Simulation summary

1. orthorhombic CdSnSSe in Pmm2, in the unit cell of PbSnSSe: HSE06 calculated energy gap 0.00 eV